5-atom Zn nanocluster on β-Si$_{3}$N$_{4}$(10-10) whose surface holds 4.5 NH$_{2}$ and 4.5 NH per nm², lowest in energy among the heaped or upright isomers by r2SCAN+rVV10 -> shortest Zn-Zn distance within the cluster 2.40 Å, shortest distance to a surface N atom 2.15 Å, net Bader charge on the cluster -0.04 e, net Hirshfeld spin moment on the cluster 0.0 μB, adhesion energy against the free cluster frozen in this shape (positive if bound) 1.82 eV